First-principles data

With PBEsol on r2SCAN geometries, we obtain for palladium diffusion via vacancies in orthorhombic molybdenum nitride (MoN) in Pnma, No. 62 (on Mo's site, paired with a vacancy of Mo, axes b < c < a) (remark: the same calculation in r2SCAN missed its lab check; the perfect host can distort, which makes this less sure; a structure wasn't relaxed in its final electronic state) an extrinsic diffusion activation energy (fixed vacancy concentration) of 2.71 eV.

Calculations on yttrium diffusion via vacancies in hexagonal niobium boride (NbB2) in P6/mmm, No. 191 (on Nb's site, paired with a vacancy of Nb) with r²SCAN (remark: this method missed its lab check; the ideal crystal is unstable in this method) yield an extrinsic diffusion activation energy (fixed vacancy concentration) of 5.95 eV.

With optB86b-vdW on r2SCAN geometries, we obtain for calcium diffusion via vacancies in cubic Ru-Al compound RuAl in Pm-3m, No. 221 (on Ru's site, paired with a vacancy of Ru) (remark: the same calculation in r2SCAN missed its lab check; an upper bound) an extrinsic diffusion activation energy (fixed vacancy concentration) of 1.83 eV.

With PBEsol on r2SCAN geometries, we obtain for Co migration by the vacancy mechanism in NbSi2 in P6222 (on Si's site, paired with a vacancy of Si) (remark: the same calculation in r2SCAN missed its lab check) an extrinsic diffusion activation energy (fixed vacancy concentration) of 0.59 eV.